Simulation summary

Task: estimate the r2SCAN+rVV10 result for Rb2GeBr2F4 [I4/mmm].
Answer: m* of holes parallel to the (001) plane 7.5 m_0 and hole effective mass along [001] 3.5 m_0

Q: What does r2SCAN+rVV10 give for Y2LiRbSe4 [Cmcm]?
A: The hole effective mass along [001] is 0.66 m_0, the hole mass along the a-axis is 1.2 m_0 and the effective hole mass parallel to b is 2.1 m_0.

Q: What does r2SCAN+rVV10 give for HgRb2Cs2P2 [R-3m]?
A: The m* of holes parallel to the (001) plane is 2.0 m_0 and the hole effective mass along [001] is 14 m_0.

Q: What does r2SCAN meta-GGA give for Sr6N3H2Br [P-3m1]?
A: The m* of holes parallel to the (001) plane is 12 m_0.

Q: What does r2SCAN meta-GGA give for Be2SrF6 [C2/c]?
A: The hole effective mass along [001] is 2.2 m_0, the effective hole mass m_h along the reciprocal axis a* is 44 m_0 and the effective hole mass parallel to b is 45 m_0.

Q: What does r2SCAN+rVV10 give for ordered Mg0.5Hg0.5Se [Cm]?
A: The hole effective mass at 2° from the c* axis is 0.45 m_0, the effective hole mass parallel to b is 1.4 m_0 and the hole effective mass m_h* at 2° from [100] is 2.3 m_0.

Q: What does r2SCAN+rVV10 give for Pb3K5As3 [Pnma]?
A: The effective hole mass parallel to b is 0.17 m_0, the hole mass along the a-axis is 0.92 m_0 and the hole effective mass along [001] is 6.1 m_0.

Q: What does r2SCAN+U give for SnV2P3O12 [C2]?
A: The hole effective mass at 6° from the c* axis is 25 m_0.

Task: estimate the r2SCAN meta-GGA result for PaCuNaSe3 [Cmcm].
Answer: hole mass along the a-axis 33 m_0

Task: estimate the r2SCAN+rVV10 result for Sn2CaF6 [P-1].
Answer: m_h* (12° from b) 1.2 m_0, hole effective mass m_h* at 9° from [100] 2.9 m_0 and hole effective mass at 2° from the c* axis 8.9 m_0

Q: What does r2SCAN meta-GGA give for Li4AlRh3O8 [R-3m]?
A: The m* of holes parallel to the (001) plane is 2.9 m_0 and the hole effective mass along [001] is 4.2 m_0.

Task: estimate the r2SCAN+rVV10 result for C2H5O6P [P21/c].
Answer: effective hole mass parallel to b 5.1 m_0

Task: estimate the r2SCAN+rVV10 result for GaKI4 [P21/c].
Answer: hole effective mass at 2° from [101] 1.0 m_0, hole effective mass m_h* at 24° from [100] 2.6 m_0 and effective hole mass parallel to b 2.8 m_0

Q: What does r2SCAN+U give for MnRbHP3O10 [C2]?
A: The hole effective mass at 23° from the c* axis is 2.8 m_0, the effective hole mass parallel to b is 5.6 m_0 and the hole effective mass at 6° from [10−1] is 8.0 m_0.

Task: estimate the r2SCAN+rVV10 result for C18H16S2 [P-1].
Answer: hole effective mass m_h* at 10° from [100] 6.9 m_0, hole effective mass at 5° from [111] 16 m_0 and hole effective mass at 6° from [01−1] 18 m_0

Task: estimate the r2SCAN meta-GGA result for Cd2BiNaF8 [I4/mmm].
Answer: m* of holes parallel to the (001) plane 2.7 m_0 and hole effective mass along [001] 33 m_0

Q: What does r2SCAN+rVV10 give for BaKI2Br [Cmcm]?
A: The hole effective mass along [001] is 1.7 m_0, the hole mass along the a-axis is 2.7 m_0 and the effective hole mass parallel to b is 4.1 m_0.

Q: What does r2SCAN meta-GGA give for CsDy2CuS4 [Cmcm]?
A: The hole mass along the a-axis is 1.1 m_0, the hole effective mass along [001] is 3.0 m_0 and the effective hole mass parallel to b is 6.2 m_0.

Task: estimate the r2SCAN+rVV10 result for Mg(BF4)2 [C2/c].
Answer: hole effective mass at 7° from the a* axis 20 m_0 and effective hole mass parallel to b 43 m_0

Q: What does r2SCAN+U+rVV10 give for Cr2Cs3I9 [R-3c]?
A: The m* of holes parallel to the (001) plane is 0.94 m_0 and the hole effective mass along [001] is 1.6 m_0.

Task: estimate the r2SCAN+U result for Fe4Li2O3F8 [P-1].
Answer: m_h* (4° from b) 1.4 m_0 and hole effective mass m_h* at 12° from [100] 12 m_0

Q: What does r2SCAN meta-GGA give for KPN2 [I-42d]?
A: The m* of holes parallel to the (001) plane is 1.2 m_0 and the hole effective mass along [001] is 0.89 m_0.

Q: What does r2SCAN meta-GGA give for NpKRb2O5 [Immm]?
A: The effective hole mass parallel to b is 3.0 m_0, the hole mass along the a-axis is 3.9 m_0 and the hole effective mass along [001] is 4.8 m_0.

Task: estimate the r2SCAN+rVV10 result for SnTl2Cl4F2 [C2/m].
Answer: hole effective mass at 14° from the c axis 0.63 m_0, hole effective mass at 14° from the a* axis 0.79 m_0 and effective hole mass parallel to b 1.4 m_0